DFT-PBEsol run on CoVSi2 (No. 4) finished: average of the 13 shortest interatomic distances from the Co site = 2.606 angstrom
DFT-PBEsol run on Co2GeSi (P21) finished: average of the 13 shortest interatomic distances from the Co site = 2.563 angstrom
DFT-PBEsol run on RuCoSi2 (No. 4) finished: average of the 13 shortest interatomic distances from the Co site = 2.598 angstrom